| compound | symmetry | method | remark | net spin moment [Bohr magnetons per atom] |
|---|---|---|---|---|
| tetragonal AgHg2InTe4 | I-4 | r2SCAN+rVV10 | - | 0.00 |
| orthorhombic CMoV | Pca2_1 | DFT (r2SCAN) | - | 0.00 |
| orthorhombic HO6Rh3 | Pmn2_1 | DFT (r2SCAN) | the magnetic order is undecided | 0.19 |
| triclinic AlLa2O4 | P-1 | DFT (r2SCAN) | - | 0.00 |